Formula; System; Method; Remark; Result
gas-phase reaction CuCl(CO) → CuCl + CO; -; ωB97M-V//PBE0-D3(BJ); "this method missed its lab check; unsure, as CCSD(T) disagrees"; "BDE_298 153.2 kJ mol⁻¹; Gibbs free energy change of the reaction at 298 K and 1 bar 110 kJ mol⁻¹; Gibbs free energy change of the reaction at 500 K and 1 bar 80 kJ mol⁻¹; Gibbs free energy change of the reaction at 700 K and 1 bar 50 kJ mol⁻¹"
gas-phase reaction ZnMe2(NCMe) → ZnMe2 + MeCN; NCMe: acetonitrile; r²SCAN-D4//PBE0-D3(BJ); "not checked against measurements; a ligand is only loosely held"; BDE_298 14.9 kJ mol⁻¹
the gas-phase reaction NbMeCl4 → NbCl4 + Me; -; r²SCAN-D4//PBE0-D3(BJ); not checked against measurements; BDE_298 161.2 kJ mol⁻¹
the gas-phase reaction TaCl4(NEt2) → TaCl3(NEt2) + Cl; -; r²SCAN-D4//PBE0-D3(BJ); -; BDE_298 374.8 kJ mol⁻¹
gas-phase reaction AsMe2(OiPr) → AsMe2 + OiPr; -; CCSD(T)//PBE0-D3(BJ); not checked against measurements; BDE_298 311.6 kJ mol⁻¹
the gas-phase reaction Cr(CO)5(thf) → Cr(CO)4(thf) + CO; thf: tetrahydrofuran; r²SCAN-D4//PBE0-D3(BJ); this method missed its lab check; BDE_298 148.2 kJ mol⁻¹
gas-phase reaction Fe(C6H6)(chd) → Fe(chd) + C6H6; chd: 1,3-cyclohexadiene; ωB97M(2)//PBE0-D3(BJ); "not checked against measurements; far from the other functionals"; BDE_298 502.7 kJ mol⁻¹
the gas-phase reaction Cr(CO)5 → Cr(CO)4 + CO; -; CCSD(T)//PBE0-D3(BJ); -; BDE_298 162.0 kJ mol⁻¹
the gas-phase reaction BCl(OiPr)2 → BCl(OiPr) + OiPr; -; PBE0-D3(BJ); not checked against measurements; "BDE_298 542.0 kJ mol⁻¹; entropy change of the reaction at 298 K and 1 bar 200 J/(mol K)"
gas-phase reaction Si(OMe)3(OEt) → Si(OMe)3 + OEt; -; r²SCAN-D4//PBE0-D3(BJ); not checked against measurements; BDE_298 481.6 kJ mol⁻¹
gas-phase reaction Ru(cod)(CO)3 → Ru(cod)(CO)2 + CO; cod: 1,5-cyclooctadiene; ωB97M-V//PBE0-D3(BJ); this method missed its lab check; "BDE_298 134.8 kJ mol⁻¹; Gibbs free energy change of the reaction at 298 K and 1 bar 90 kJ mol⁻¹; Gibbs free energy change of the reaction at 500 K and 1 bar 58 kJ mol⁻¹; Gibbs free energy change of the reaction at 700 K and 1 bar 27 kJ mol⁻¹"
gas-phase reaction GaEt3(py) → GaEt3 + pyridine; py: pyridine; PBE0-D3(BJ); this method missed its lab check; "BDE_298 78.5 kJ mol⁻¹; entropy change of the reaction at 298 K and 1 bar 164 J/(mol K)"
the gas-phase reaction B(OtBu)3 → B(OtBu)2 + OtBu; -; CCSD(T)//PBE0-D3(BJ); not checked against measurements; BDE_298 561.3 kJ mol⁻¹
the gas-phase reaction NbCl3 → NbCl2 + Cl; -; ωB97M(2)//PBE0-D3(BJ); not checked against measurements; BDE_298 414.3 kJ mol⁻¹
gas-phase reaction Ru(guan)3 → Ru(guan)2 + guan; guan: N,N'-diisopropyl-2-dimethylamidoguanidinato; ωB97M-V//PBE0-D3(BJ); not checked against measurements; "BDE_298 269.0 kJ mol⁻¹; Gibbs free energy change of the reaction at 298 K and 1 bar 192 kJ mol⁻¹; Gibbs free energy change of the reaction at 500 K and 1 bar 140 kJ mol⁻¹; Gibbs free energy change of the reaction at 700 K and 1 bar 89 kJ mol⁻¹"
gas-phase reaction PCl2 → PCl + Cl; -; r²SCAN-D4//PBE0-D3(BJ); -; BDE_298 330.0 kJ mol⁻¹
gas-phase reaction SnMe3(CF3) → SnMe2(CF3) + Me; -; ωB97M(2)//PBE0-D3(BJ); -; BDE_298 300.7 kJ mol⁻¹
gas-phase reaction CoCl2(tmeda) → CoCl(tmeda) + Cl; tmeda: tetramethylethylenediamine; PBE0-D3(BJ); -; "BDE_298 423.4 kJ mol⁻¹; entropy change of the reaction at 298 K and 1 bar 141 J/(mol K)"
gas-phase reaction InBr2 → InBr + Br; -; PBE0-D3(BJ); not checked against measurements; "BDE_298 150.9 kJ mol⁻¹; entropy change of the reaction at 298 K and 1 bar 102 J/(mol K)"
gas-phase reaction InH2(SiMe3) → InH2 + SiMe3; -; r²SCAN-D4//PBE0-D3(BJ); not checked against measurements; BDE_298 238.0 kJ mol⁻¹
the gas-phase reaction Si(NMe2)2(OiPr)2 → Si(NMe2)2(OiPr) + OiPr; -; r²SCAN-D4//PBE0-D3(BJ); not checked against measurements; BDE_298 483.0 kJ mol⁻¹
gas-phase reaction Ge(mmp)2 → Ge(mmp) + mmp; mmp: 1-methoxy-2-methyl-2-propoxo; PBE0-D3(BJ); not checked against measurements; "BDE_298 378.6 kJ mol⁻¹; entropy change of the reaction at 298 K and 1 bar 225 J/(mol K)"
gas-phase reaction BCl2Br → BClBr + Cl; -; r²SCAN-D4//PBE0-D3(BJ); not checked against measurements; BDE_298 478.4 kJ mol⁻¹
gas-phase reaction Ta(nPr)F4 → TaF4 + nPr; -; ωB97M(2)//PBE0-D3(BJ); -; BDE_298 284.8 kJ mol⁻¹
gas-phase reaction BH3(PMe3) → BH3 + PMe3; -; r²SCAN-D4//PBE0-D3(BJ); this method missed its lab check; BDE_298 184.7 kJ mol⁻¹
the gas-phase reaction YI3 → YI2 + I; -; PBE0-D3(BJ); not checked against measurements; "BDE_298 369.1 kJ mol⁻¹; entropy change of the reaction at 298 K and 1 bar 137 J/(mol K)"
the gas-phase reaction AlCl3(NMe3) → AlCl3 + NMe3; -; ωB97M(2)//PBE0-D3(BJ); this method missed its lab check; BDE_298 185.7 kJ mol⁻¹
the gas-phase reaction Mn(OAc)2 → Mn(OAc) + OAc; -; r²SCAN-D4//PBE0-D3(BJ); "not checked against measurements; the functionals disagree widely"; BDE_298 431.4 kJ mol⁻¹
gas-phase reaction SeH(NMe2) → SeH + NMe2; -; r²SCAN-D4//PBE0-D3(BJ); not checked against measurements; BDE_298 182.0 kJ mol⁻¹
the gas-phase reaction Ge(tfac)2 → Ge(tfac) + tfac; tfac: trifluoroacetylacetonato; ωB97M-V//PBE0-D3(BJ); not checked against measurements; "BDE_298 337.5 kJ mol⁻¹; Gibbs free energy change of the reaction at 298 K and 1 bar 275 kJ mol⁻¹; Gibbs free energy change of the reaction at 500 K and 1 bar 229 kJ mol⁻¹; Gibbs free energy change of the reaction at 700 K and 1 bar 183 kJ mol⁻¹"
gas-phase reaction HfCl4(NMe3) → HfCl4 + NMe3; -; ωB97M(2)//PBE0-D3(BJ); not checked against measurements; BDE_298 107.5 kJ mol⁻¹
the gas-phase reaction CoCl2(NH2Me) → CoCl2 + MeNH2; -; ωB97M(2)//PBE0-D3(BJ); this method missed its lab check; BDE_298 117.3 kJ mol⁻¹